Computed values

1. BaCoSbO5 in C2/c: r2SCAN+U first-order pressure coefficient of the electronic gap 15.1 meV/GPa, calculated bandgap volume deformation potential α_V -1.58 eV, calculated dE_g^dir/d ln V -1.54 eV, normalized volume derivative of the magnetic moment, (V/M)(dM/dV) 0.04, incompressibility K 105 GPa
2. Tl3U2PuTe6 in C2/m: HSE06 calculated minimum vertical gap between the valence and conduction bands 1.15 eV